* Zn3S2Se (space group P3m1): PET-MAD-S 1.6+D3(BJ) (machine-learned potential) ΔE_f -0.98 eV/atom
* NbZr2TiSi4 (space group Pm): r²SCAN (remark: doubtful: it includes the strain energy of another functional's geometry) ΔE_f -0.83 eV/atom
* Ga3Al2N4As (space group R3m): DFT-LDA ΔE_f -0.85 eV/atom
* ordered Sc0.75In0.25N (space group No. 221): r²SCAN ΔE_f -1.58 eV/atom
* Ta2Zr4CN5 (space group No. 156): r²SCAN ΔE_f -1.26 eV/atom
* HfTiMoN3 (space group P3m1): GGA-PBEsol ΔE_f -1.39 eV/atom
* TiHfCN (space group P4/mmm): GGA-PBE ΔE_f -1.45 eV/atom
* Si3Ge3N8 (space group C2): PET-MAD-S 1.6 (machine-learned potential) ΔE_f -0.67 eV/atom
* Al2NP (space group No. 156): PBE+D3(BJ) ΔE_f -0.55 eV/atom
* LiLaHfTiO6 (space group No. 216): MACE-MPA-0 (machine-learned potential) ΔE_f -3.21 eV/atom
* hafnium tantalum chromium boride (Hf6TaCr3B8) (space group No. 191): GGA-PBE ΔE_f -0.64 eV/atom
* ordered InSe0.25S0.75 (space group No. 187): PBE+D3(BJ) ΔE_f -0.57 eV/atom
* Al2PAs (space group R3m): GGA-PBEsol ΔE_f -0.50 eV/atom
* lithium copper silicide (LiCuSi2) (space group No. 63): DFT-LDA ΔE_f -0.09 eV/atom
* ordered RuGe0.5Si0.5 (space group No. 4): DFT-LDA (remark: doubtful: it includes the strain energy of another functional's geometry) ΔE_f -0.46 eV/atom
* KVSiO4 (space group No. 173): PBE+U ΔE_f -2.75 eV/atom